Calculated properties

Zr12AlSn3 in P4/mmm
functional: r2SCAN
mean Bader charge on zirconium atoms: 0.53 e
mean Bader charge on aluminum atoms: -1.27 e
mean Bader charge on tin atoms: -1.69 e